Relaxed structures from a DFT study of interstitial B at the Σ9 (221)[1-10] symmetric tilt grain boundary in CsCl-type RuAl

They can include metastable forms and reference structures, such as a clean host or a free molecule. Learned potentials proposed many of the starting structures, and made any amorphous part.

A slab (72 Al, 1 B and 72 Ru atoms, net moment 5 μB), relaxed in r2SCAN with the first 21 atoms held:
145
Lattice="6.328 6.328 0 -6.328 6.328 0 0 0 36.23" pbc="T T F"
Al -2.109 6.254 15.664
Al 2.109 6.254 15.664
Al 0 12.582 15.664
Ru -4.219 7.867 16.067
Ru 0 7.867 16.067
Ru 4.219 7.867 16.067
Ru -2.109 4.2 17.331
Ru 2.109 4.2 17.331
Al -4.219 5.71 17.33
Al 0 5.71 17.33
Al 4.219 5.71 17.33
Ru 0 10.528 17.331
Al 0 2.807 17.37
Al -2.109 9.135 17.37
Al 2.109 9.135 17.37
Ru -4.219 7.859 18.601
Ru 0 7.859 18.601
Ru 4.219 7.859 18.601
Al -2.109 6.256 18.995
Al 2.109 6.256 18.995
Al 0 12.584 18.995
Ru 2.324 8.603 5.623
Ru -4.233 4.818 6.375
B 0.674 9.565 6.418
Ru -0.043 4.964 6.505
Al 0.02 0.033 6.842
Al 2.139 6.326 6.813
Al -2.183 6.461 6.763
Ru 0.032 7.73 7.165
Ru 4.171 7.769 7.196
Ru -4.235 7.754 7.25
Al -2.124 9.124 7.741
Al -0.028 2.688 7.789
Al 2.183 9.119 7.998
Ru 2.017 4.168 8.104
Ru -2.034 4.26 8.072
Ru -0.002 10.501 8.142
Al 4.191 5.584 8.634
Al -4.208 5.648 8.757
Al 0.001 5.673 8.857
Ru -2.111 7.037 9.238
Ru -0.027 0.643 9.27
Ru 2.138 7 9.275
Al -2.09 2.129 9.734
Al -4.232 8.422 9.741
Al -0.005 8.425 9.732
Ru -0.003 3.498 10.219
Ru -2.113 9.839 10.169
Ru 2.113 9.857 10.28
Al -2.093 4.907 10.672
Al 2.109 4.867 10.682
Al -0.015 11.207 10.718
Ru -4.216 6.318 11.213
Ru 0.011 6.334 11.234
Ru 4.209 6.321 11.158
Al -0.006 1.428 11.77
Al -2.109 7.77 11.751
Al 2.115 7.758 11.783
Ru -2.107 2.818 12.227
Ru 2.106 2.805 12.233
Ru 0.001 9.134 12.239
Al 0 4.186 12.688
Al -2.112 10.519 12.664
Al 2.108 10.519 12.722
Ru -2.109 5.639 13.167
Ru 2.111 5.626 13.172
Ru -0.007 11.961 13.178
Al -4.221 7.007 13.644
Al 4.214 7.001 13.617
Al 0.003 7.006 13.655
Ru -0.011 2.106 14.398
Ru -2.11 8.438 14.395
Ru 2.119 8.433 14.404
Al -2.109 3.617 14.671
Al 2.106 3.608 14.674
Al 0.001 9.938 14.676
Ru -4.219 4.899 15.147
Ru -0.001 4.895 15.142
Ru 4.218 4.896 15.135
Ru -4.218 4.89 19.518
Ru 0 4.891 19.519
Ru 4.219 4.891 19.518
Al -2.109 3.607 19.982
Al 2.109 3.608 19.982
Al 0 9.935 19.982
Ru 0 2.098 20.278
Ru -2.109 8.425 20.277
Ru 2.109 8.425 20.279
Al -4.219 6.988 21.029
Al 0 6.989 21.029
Al 4.218 6.989 21.03
Ru -2.11 5.624 21.489
Ru 2.109 5.624 21.49
Ru -0.001 11.952 21.489
Al 0 4.188 21.976
Al -2.11 10.516 21.975
Al 2.109 10.516 21.976
Ru -2.109 2.798 22.42
Ru 2.109 2.798 22.42
Ru 0 9.126 22.42
Al 0 1.427 22.899
Al -2.109 7.755 22.899
Al 2.109 7.755 22.899
Ru -4.219 6.322 23.477
Ru -0.001 6.322 23.477
Ru 4.218 6.322 23.477
Al -2.109 4.882 23.954
Al 2.109 4.882 23.955
Al 0 11.21 23.955
Ru 0 3.507 24.443
Ru -2.109 9.835 24.443
Ru 2.109 9.835 24.443
Al -2.109 2.123 24.914
Al 2.11 2.123 24.914
Al 0 8.451 24.914
Ru 0.001 0.68 25.411
Ru -2.109 7.008 25.411
Ru 2.11 7.008 25.411
Al -4.218 5.586 25.973
Al 0 5.586 25.973
Al 4.219 5.586 25.973
Ru -2.109 4.217 26.447
Ru 2.109 4.217 26.448
Ru 0 10.545 26.448
Al 0 2.788 26.904
Al -2.11 9.116 26.904
Al 2.109 9.116 26.903
Ru -4.219 7.711 27.359
Ru 0 7.711 27.359
Ru 4.218 7.711 27.359
Al 0 0.001 27.902
Al -2.11 6.329 27.901
Al 2.109 6.329 27.902
Ru -4.219 4.895 28.494
Ru -0.001 4.895 28.494
Ru 4.218 4.895 28.494
Al -2.109 3.473 28.87
Al 2.109 3.473 28.87
Al 0 9.801 28.87
Ru 0 2.109 29.372
Ru -2.109 8.437 29.372
Ru 2.109 8.437 29.372
Al -4.219 7.091 29.735
Al 0 7.091 29.735
Al 4.218 7.091 29.735

A slab (72 Al and 72 Ru atoms, net moment 7.3 μB), relaxed in r2SCAN with the first 21 atoms held:
144
Lattice="6.328 6.328 0 -6.328 6.328 0 0 0 36.23" pbc="T T F"
Al -2.109 6.254 15.664
Al 2.109 6.254 15.664
Al 0 12.582 15.664
Ru -4.219 7.867 16.067
Ru 0 7.867 16.067
Ru 4.219 7.867 16.067
Ru -2.109 4.2 17.331
Ru 2.109 4.2 17.331
Al -4.219 5.71 17.33
Al 0 5.71 17.33
Al 4.219 5.71 17.33
Ru 0 10.528 17.331
Al 0 2.807 17.37
Al -2.109 9.135 17.37
Al 2.109 9.135 17.37
Ru -4.219 7.859 18.601
Ru 0 7.859 18.601
Ru 4.219 7.859 18.601
Al -2.109 6.256 18.995
Al 2.109 6.256 18.995
Al 0 12.584 18.995
Ru 2.042 8.56 5.702
Ru -4.241 4.805 6.488
Ru -0.022 4.987 6.501
Al -0.033 0.069 6.835
Al 2.221 6.239 6.798
Al -2.157 6.47 6.776
Ru 0.127 7.692 7.167
Ru 4.124 7.796 7.182
Ru -4.231 7.744 7.259
Al -2.062 9.134 7.713
Al -0.05 2.714 7.777
Al 2.138 9.102 8.02
Ru 2.037 4.136 8.111
Ru -2.107 4.267 8.067
Ru 0.075 10.523 8.107
Al 4.226 5.573 8.619
Al -4.211 5.693 8.828
Al -0.003 5.658 8.846
Ru -2.103 7.046 9.242
Ru -0.04 0.671 9.265
Ru 2.141 6.975 9.265
Al -2.106 2.129 9.731
Al -4.232 8.419 9.75
Al 0.008 8.43 9.74
Ru -0.01 3.496 10.217
Ru -2.109 9.835 10.161
Ru 2.117 9.86 10.293
Al -2.093 4.91 10.68
Al 2.108 4.861 10.682
Al -0.016 11.206 10.682
Ru -4.22 6.322 11.24
Ru 0.01 6.331 11.226
Ru 4.21 6.317 11.151
Al -0.008 1.431 11.772
Al -2.106 7.772 11.757
Al 2.115 7.753 11.777
Ru -2.108 2.815 12.23
Ru 2.107 2.805 12.236
Ru 0.001 9.139 12.236
Al -0.001 4.188 12.686
Al -2.11 10.52 12.66
Al 2.11 10.514 12.729
Ru -2.109 5.639 13.17
Ru 2.112 5.625 13.172
Ru -0.006 11.959 13.17
Al 0.004 7.007 13.649
Al 4.217 6.998 13.615
Al -4.221 7.01 13.656
Ru -0.01 2.107 14.398
Ru -2.107 8.44 14.397
Ru 2.12 8.43 14.403
Al -2.109 3.617 14.673
Al 2.108 3.609 14.676
Al 0.003 9.939 14.675
Ru -4.219 4.898 15.149
Ru 0 4.896 15.141
Ru 4.22 4.897 15.134
Ru -4.218 4.89 19.518
Ru 0 4.891 19.519
Ru 4.218 4.891 19.518
Al -2.109 3.607 19.982
Al 2.109 3.608 19.982
Al 0 9.935 19.982
Ru 0 2.097 20.279
Ru -2.11 8.425 20.277
Ru 2.109 8.426 20.279
Al -4.219 6.988 21.029
Al 0 6.989 21.029
Al 4.218 6.988 21.03
Ru -2.11 5.624 21.489
Ru 2.108 5.624 21.49
Ru -0.001 11.952 21.489
Al -0.001 4.188 21.976
Al -2.11 10.516 21.975
Al 2.109 10.516 21.976
Ru -2.11 2.798 22.42
Ru 2.109 2.798 22.42
Ru -0.001 9.126 22.42
Al 0 1.427 22.899
Al -2.11 7.755 22.899
Al 2.109 7.755 22.899
Ru -4.219 6.322 23.477
Ru -0.001 6.322 23.477
Ru 4.218 6.322 23.477
Al -2.11 4.882 23.954
Al 2.109 4.882 23.955
Al 0 11.21 23.955
Ru 0 3.507 24.443
Ru -2.109 9.835 24.443
Ru 2.109 9.835 24.443
Al -2.109 2.123 24.914
Al 2.109 2.123 24.914
Al 0 8.451 24.914
Ru 0 0.68 25.411
Ru -2.109 7.008 25.411
Ru 2.11 7.008 25.411
Al -4.219 5.586 25.973
Al 0 5.586 25.973
Al 4.219 5.586 25.973
Ru -2.11 4.217 26.447
Ru 2.109 4.217 26.448
Ru 0 10.545 26.448
Al -0.001 2.788 26.904
Al -2.11 9.116 26.904
Al 2.109 9.116 26.904
Ru -4.219 7.711 27.359
Ru 0 7.711 27.359
Ru 4.218 7.711 27.359
Al -0.001 0.001 27.902
Al -2.11 6.329 27.902
Al 2.109 6.328 27.902
Ru -4.219 4.895 28.494
Ru -0.001 4.895 28.494
Ru 4.218 4.895 28.494
Al -2.109 3.473 28.87
Al 2.109 3.473 28.87
Al 0 9.801 28.87
Ru 0 2.109 29.372
Ru -2.109 8.437 29.372
Ru 2.109 8.437 29.372
Al -4.219 7.091 29.735
Al -0.001 7.091 29.735
Al 4.218 7.091 29.735

A slab (72 Al and 72 Ru atoms, net moment 8.3 μB), relaxed in r2SCAN with the first 21 atoms held:
144
Lattice="6.328 6.328 0 -6.328 6.328 0 0 0 36.23" pbc="T T F"
Al -2.109 6.254 15.664
Al 2.109 6.254 15.664
Al 0 12.582 15.664
Ru -4.219 7.867 16.067
Ru 0 7.867 16.067
Ru 4.219 7.867 16.067
Ru -2.109 4.2 17.331
Ru 2.109 4.2 17.331
Al -4.219 5.71 17.33
Al 0 5.71 17.33
Al 4.219 5.71 17.33
Ru 0 10.528 17.331
Al 0 2.807 17.37
Al -2.109 9.135 17.37
Al 2.109 9.135 17.37
Ru -4.219 7.859 18.601
Ru 0 7.859 18.601
Ru 4.219 7.859 18.601
Al -2.109 6.256 18.995
Al 2.109 6.256 18.995
Al 0 12.584 18.995
Ru -4.225 4.966 6.488
Ru -0.005 4.964 6.489
Ru 4.216 4.966 6.489
Al -0.004 0.103 6.806
Al -2.114 6.429 6.809
Al 2.105 6.428 6.809
Ru -4.223 7.698 7.259
Ru -0.005 7.697 7.257
Ru 4.213 7.698 7.259
Al -0.004 2.718 7.772
Al -2.114 9.047 7.773
Al 2.104 9.047 7.773
Ru -2.113 4.196 8.024
Ru 2.104 4.196 8.024
Ru -0.005 10.526 8.023
Al -4.222 5.648 8.838
Al -0.004 5.65 8.838
Al 4.214 5.649 8.838
Ru -0.004 0.682 9.278
Ru -2.113 7.01 9.279
Ru 2.105 7.011 9.279
Al 2.106 2.108 9.74
Al -0.004 8.437 9.738
Al 4.215 8.436 9.739
Ru -0.003 3.494 10.201
Ru -2.113 9.821 10.201
Ru 2.106 9.821 10.201
Al -2.112 4.873 10.67
Al 2.106 4.873 10.67
Al -0.003 11.2 10.669
Ru -4.221 6.318 11.228
Ru -0.002 6.319 11.229
Ru 4.216 6.318 11.229
Al -0.002 1.435 11.774
Al -2.112 7.763 11.774
Al 2.107 7.763 11.774
Ru -2.112 2.812 12.232
Ru 2.107 2.812 12.232
Ru -0.002 9.14 12.232
Al -0.002 4.18 12.684
Al -2.112 10.508 12.684
Al 2.107 10.508 12.684
Ru -2.112 5.631 13.167
Ru 2.107 5.631 13.167
Ru -0.003 11.959 13.167
Al -4.22 7.009 13.649
Al -0.002 7.009 13.649
Al 4.217 7.009 13.649
Ru 0 2.109 14.4
Ru -2.11 8.437 14.4
Ru 2.109 8.437 14.4
Al -2.11 3.612 14.674
Al 2.109 3.612 14.674
Al 0 9.94 14.673
Ru -4.219 4.896 15.14
Ru 0 4.896 15.14
Ru 4.218 4.896 15.14
Ru -4.219 4.89 19.518
Ru 0 4.89 19.518
Ru 4.218 4.89 19.518
Al -2.11 3.607 19.982
Al 2.109 3.607 19.982
Al 0 9.935 19.982
Ru -0.001 2.097 20.279
Ru -2.11 8.425 20.278
Ru 2.109 8.425 20.278
Al -4.219 6.988 21.029
Al -0.001 6.988 21.029
Al 4.218 6.988 21.029
Ru -2.11 5.624 21.489
Ru 2.108 5.624 21.489
Ru -0.001 11.952 21.489
Al -0.001 4.188 21.975
Al -2.11 10.516 21.975
Al 2.109 10.516 21.975
Ru -2.11 2.798 22.42
Ru 2.109 2.798 22.42
Ru 0 9.126 22.42
Al -0.001 1.427 22.899
Al -2.11 7.755 22.899
Al 2.109 7.755 22.899
Ru -4.22 6.321 23.477
Ru -0.001 6.321 23.477
Ru 4.218 6.321 23.477
Al -2.11 4.882 23.955
Al 2.109 4.882 23.955
Al -0.001 11.21 23.955
Ru 0 3.507 24.443
Ru -2.11 9.835 24.443
Ru 2.109 9.835 24.443
Al -2.109 2.122 24.914
Al 2.109 2.123 24.914
Al 0 8.45 24.914
Ru 0 0.68 25.411
Ru -2.109 7.008 25.411
Ru 2.109 7.008 25.411
Al -4.219 5.586 25.973
Al 0 5.586 25.973
Al 4.218 5.586 25.973
Ru -2.11 4.217 26.448
Ru 2.109 4.216 26.448
Ru -0.001 10.544 26.448
Al -0.001 2.788 26.904
Al -2.11 9.116 26.904
Al 2.109 9.115 26.904
Ru -4.219 7.711 27.359
Ru -0.001 7.711 27.359
Ru 4.218 7.711 27.359
Al -0.001 0 27.902
Al -2.11 6.328 27.902
Al 2.108 6.328 27.902
Ru -4.22 4.895 28.494
Ru -0.001 4.895 28.494
Ru 4.217 4.895 28.494
Al -2.11 3.473 28.87
Al 2.109 3.473 28.87
Al -0.001 9.801 28.87
Ru 0 2.109 29.372
Ru -2.11 8.437 29.372
Ru 2.109 8.437 29.372
Al -4.22 7.091 29.735
Al -0.001 7.091 29.735
Al 4.218 7.091 29.735
